DFT results

compound, system, functional, remark, quadrupole coupling C_Q of ¹⁷O [MHz], field-gradient asymmetry η
InGaZnO4 in the amorphous phase, "O atom (bonded to 2 In, 1 Ga and 1 Zn; 3.54 Å from the defect) at an O vacancy (charge 0; the missing O was bonded to 3 In and 1 Zn; nearest metals In at 1.3 Å, In at 2.1 Å, Zn at 2.2 Å, In at 2.9 Å and Ga at 3.0 Å)", r2SCAN meta-GGA, such values missed their lab check; a learned potential made the glass, 1.70, 0.71